First-principles data

hybrid DFT (HSE06) run on Ga4Sn3O12 (C2/m) finished: calculated bandgap = 3.62 eV
hybrid DFT (HSE06) run on MgInSbTe (Pca21) finished: calculated bandgap = 1.78 eV
DFT (r2SCAN) run on MgTiGe3O9 (R-3) finished: calculated bandgap = 2.84 eV
GW (G0W0@r2SCAN) run on Li6Be2O5 (P-1) finished: calculated bandgap = 8.47 eV